Computed values

F11OV4(010) surface (P1, triclinic) (terminated by 2 F over V2OF and, on the other side, terminated by 2 F over V2F2) was studied in r2SCAN+U, where its mean surface excess energy per unit area equals 0.94 J m⁻², its occupied surface-state level above the bulk VBM equals 0.52 eV and its directionally averaged mean tensile surface stress f equals -0.1 N/m. CuMg4O5(001) surface (I4/mmm, tetragonal) (terminated by MgO over CuO and, on the other side, terminated by MgO over MgO, MgO and CuO) was studied in DFT (r2SCAN), where its mean surface excess energy per unit area equals 1.05 J m⁻² and its directionally averaged mean tensile surface stress f equals 3.3 N/m. Within DFT (r2SCAN), AlCTi3(021) surface (Cmcm, orthorhombic) (terminated by half a plane of Ti over Al and, on the other side, terminated by half a plane of Ti over C) is found to have a mean surface excess energy per unit area of 2.34 J m⁻² and a directionally averaged mean tensile surface stress f of 1.7 N/m. BeCu2Se4Si(101) surface (I-42m, tetragonal) (terminated by half a plane of Be over Se) was studied in DFT (r2SCAN), where its mean surface excess energy per unit area equals 0.42 J m⁻² and its directionally averaged mean tensile surface stress f equals -0.2 N/m. Within DFT (r2SCAN), Ag2Ga2S3Te(001) surface (C2, monoclinic) (terminated by Ag over Te and, on the other side, terminated by S over Ga) is found to have a mean surface excess energy per unit area of 0.35 J m⁻² and a directionally averaged mean tensile surface stress f of 0.2 N/m. CrS2(0001) surface (R3m, rhombohedral) (terminated by S over Cr) was studied in r2SCAN+rVV10, where its mean surface excess energy per unit area equals 0.19 J m⁻², its cleavage energy Ecl equals 23.8 meV/Å² and its directionally averaged mean tensile surface stress f equals 0.1 N/m. The (001) surface of V5Te8 (C2/m) (ending in Te over 2 Te and, on the other side, ending in Te over 2 V) was studied in r2SCAN+rVV10, where its mean surface excess energy per unit area equals 0.86 J m⁻² and its directionally averaged mean tensile surface stress f equals 0.5 N/m. The (0001) surface of Ba4IrCuZn2 (P-6m2) (ending in Ba over IrZn and, on the other side, ending in Ba over CuZn) was studied in r2SCAN+rVV10, where its mean surface excess energy per unit area equals 0.27 J m⁻², its cleavage energy Ecl equals 34.0 meV/Å² and its directionally averaged mean tensile surface stress f equals -0.3 N/m.